| Crystal | Case | Method | Remark | (+2/0) charge transition level above the Ge VBM [eV] |
|---|---|---|---|---|
| HfO2/Ge(001) interface with a nearby oxygen vacancy | 3.5 Å into the amorphous HfO2 from interface 2, the lower (001) face of Ge against HfO2, at a site bonded to 3 Hf | TASK | one site in one model; the defect moves or rebonds away from this site; a lower structure may be missing; the same calculation in HSE06 missed its lab check | 0.46 |